Computed values

* Co₃B₂O₆ (Pnnm): PBEsol+DMFT (remark: not the ground state) largest screened d-shell local moment in the paramagnetic phase 2.885 Bohr magnetons, maximum instantaneous local moment of a d shell 2.905 Bohr magnetons
* Mo₃VSe₄Te₄ (P3m1), sulfur-for-tellurium substitution (S_Te) (site 4 of 4), S doping level: 25%: PBEsol+DMFT largest screened d-shell local moment in the paramagnetic phase 0.676 Bohr magnetons, maximum instantaneous local moment of a d shell 1.936 Bohr magnetons
* HfMn₄In (F-43m), neutral antisite indium on the hafnium sublattice (InHf), supercell size: 24 atoms: PBEsol+DMFT largest screened d-shell local moment in the paramagnetic phase 1.186 Bohr magnetons, maximum instantaneous local moment of a d shell 2.313 Bohr magnetons
* Ba2FeNbO6 (Fm-3m), N substituting for O, 1 in 24: PBEsol+DMFT (remark: not the ground state) largest screened d-shell local moment in the paramagnetic phase 4.700 Bohr magnetons, maximum instantaneous local moment of a d shell 4.728 Bohr magnetons
* H2CuFe2As2O10 (P-1), P substituting for As, 1 in 4: PBEsol+DMFT (remark: not the ground state) largest screened d-shell local moment in the paramagnetic phase 4.726 Bohr magnetons, maximum instantaneous local moment of a d shell 4.752 Bohr magnetons
* VPt₃ (P6₃/mmc): PBEsol+DMFT largest screened d-shell local moment in the paramagnetic phase 0.654 Bohr magnetons, maximum instantaneous local moment of a d shell 1.972 Bohr magnetons
* half-Heusler TiIrAs, (110) face, 4.2 Å thick: PBEsol+DMFT largest screened d-shell local moment in the paramagnetic phase 0.112 Bohr magnetons, maximum instantaneous local moment of a d shell 1.541 Bohr magnetons
* La2IrPd (Fm-3m): PBEsol+DMFT largest screened d-shell local moment in the paramagnetic phase 0.000 Bohr magnetons, maximum instantaneous local moment of a d shell 0.720 Bohr magnetons